According to r²SCAN, CaPt4Al6 [P-6m2] (remark: metallic, and in good metals electrons carry most of the heat) has a bulk-to-shear modulus ratio of 3.20, a speed of sound (longitudinal) of 4.79 km s⁻¹, a transverse speed of sound of 2.25 km s⁻¹, an average speed of sound of 2.53 km s⁻¹, a Debye temperature θD of 295 K and a κL,min of 0.79 W m-1 K-1.
At the r²SCAN level, Ge3InPd4Y2 [P-4m2] (remark: metallic, and in good metals electrons carry most of the heat) shows a bulk-to-shear modulus ratio of 3.53, a speed of sound (longitudinal) of 4.47 km s⁻¹, a transverse speed of sound of 2.03 km s⁻¹, an average speed of sound of 2.29 km s⁻¹, a Debye temperature θD of 255 K and a κL,min of 0.67 W m-1 K-1.
According to r²SCAN, CuPd9Ta2 [P4/mmm] (remark: metallic, and in good metals electrons carry most of the heat) has a bulk-to-shear modulus ratio of 2.31, a speed of sound (longitudinal) of 4.99 km s⁻¹, a transverse speed of sound of 2.61 km s⁻¹, an average speed of sound of 2.92 km s⁻¹, a Debye temperature θD of 353 K and a κL,min of 0.94 W m-1 K-1.
According to r²SCAN, B6CrSc2 [Pbam] (remark: metallic, and in good metals electrons carry most of the heat) has a bulk-to-shear modulus ratio of 0.99, a speed of sound (longitudinal) of 11.0 km s⁻¹, a transverse speed of sound of 7.21 km s⁻¹, an average speed of sound of 7.89 km s⁻¹, a Debye temperature θD of 1116 K and a κL,min of 3.2 W m-1 K-1.
At the r²SCAN level, La3Fe2Si4 [C2/m] (remark: metallic, and in good metals electrons carry most of the heat) shows a bulk-to-shear modulus ratio of 1.69, a speed of sound (longitudinal) of 4.97 km s⁻¹, a transverse speed of sound of 2.86 km s⁻¹, an average speed of sound of 3.18 km s⁻¹, a Debye temperature θD of 342 K and a κL,min of 0.78 W m-1 K-1.
According to r²SCAN, Sn2SrZn [P2_1/m] (remark: metallic, and in good metals electrons carry most of the heat) has a bulk-to-shear modulus ratio of 1.97, a speed of sound (longitudinal) of 3.62 km s⁻¹, a transverse speed of sound of 1.99 km s⁻¹, an average speed of sound of 2.22 km s⁻¹, a Debye temperature θD of 219 K and a κL,min of 0.47 W m-1 K-1.
According to r²SCAN, AlFeH6K [P312] has a bulk-to-shear modulus ratio of 1.91, a speed of sound (longitudinal) of 5.99 km s⁻¹, a transverse speed of sound of 3.32 km s⁻¹, an average speed of sound of 3.70 km s⁻¹, a Debye temperature θD of 505 K and a κL,min of 1.5 W m-1 K-1.
According to r²SCAN, YZr5 [Amm2] (remark: metallic, and in good metals electrons carry most of the heat) has a bulk-to-shear modulus ratio of 1.89, a speed of sound (longitudinal) of 4.78 km s⁻¹, a transverse speed of sound of 2.66 km s⁻¹, an average speed of sound of 2.96 km s⁻¹, a Debye temperature θD of 303 K and a κL,min of 0.66 W m-1 K-1.
According to r²SCAN+rVV10, Sr3Mg2Cu2Sb4 [P-3m1] has a bulk-to-shear modulus ratio of 1.42, a speed of sound (longitudinal) of 4.33 km s⁻¹, a transverse speed of sound of 2.61 km s⁻¹, an average speed of sound of 2.89 km s⁻¹, a Debye temperature θD of 285 K and a κL,min of 0.58 W m-1 K-1.
At the r²SCAN level, Zr4IrC2 [Cmcm] (remark: metallic, and in good metals electrons carry most of the heat) shows a bulk-to-shear modulus ratio of 1.80, a speed of sound (longitudinal) of 6.14 km s⁻¹, a transverse speed of sound of 3.47 km s⁻¹, an average speed of sound of 3.86 km s⁻¹, a Debye temperature θD of 453 K and a κL,min of 1.1 W m-1 K-1.
According to r²SCAN, Ir3RhSi4Y2 [P-4m2] (remark: metallic, and in good metals electrons carry most of the heat) has a bulk-to-shear modulus ratio of 1.64, a speed of sound (longitudinal) of 5.79 km s⁻¹, a transverse speed of sound of 3.36 km s⁻¹, an average speed of sound of 3.72 km s⁻¹, a Debye temperature θD of 437 K and a κL,min of 1.1 W m-1 K-1.
According to r²SCAN, C4NiSr3 [C2/m] (remark: metallic, and in good metals electrons carry most of the heat) has a bulk-to-shear modulus ratio of 2.40, a speed of sound (longitudinal) of 4.57 km s⁻¹, a transverse speed of sound of 2.37 km s⁻¹, an average speed of sound of 2.65 km s⁻¹, a Debye temperature θD of 301 K and a κL,min of 0.75 W m-1 K-1.
According to r²SCAN, NaO12P4Sm [P2_1/c] has a bulk-to-shear modulus ratio of 1.45, a speed of sound (longitudinal) of 5.38 km s⁻¹, a transverse speed of sound of 3.22 km s⁻¹, an average speed of sound of 3.57 km s⁻¹, a Debye temperature θD of 453 K and a κL,min of 1.2 W m-1 K-1.
At the r²SCAN level, Cu3RhTi8 [P4/mmm] (remark: metallic, and in good metals electrons carry most of the heat) shows a bulk-to-shear modulus ratio of 2.16, a speed of sound (longitudinal) of 6.13 km s⁻¹, a transverse speed of sound of 3.28 km s⁻¹, an average speed of sound of 3.66 km s⁻¹, a Debye temperature θD of 439 K and a κL,min of 1.1 W m-1 K-1.
According to r²SCAN, B2Ir3Th [P6/mmm] (remark: metallic, and in good metals electrons carry most of the heat) has a bulk-to-shear modulus ratio of 1.97, a speed of sound (longitudinal) of 5.23 km s⁻¹, a transverse speed of sound of 2.88 km s⁻¹, an average speed of sound of 3.21 km s⁻¹, a Debye temperature θD of 397 K and a κL,min of 1.1 W m-1 K-1.
According to r²SCAN, CrV2W3 [Cmmm] (remark: metallic, and in good metals electrons carry most of the heat) has a bulk-to-shear modulus ratio of 2.60, a speed of sound (longitudinal) of 5.48 km s⁻¹, a transverse speed of sound of 2.76 km s⁻¹, an average speed of sound of 3.10 km s⁻¹, a Debye temperature θD of 382 K and a κL,min of 1.0 W m-1 K-1.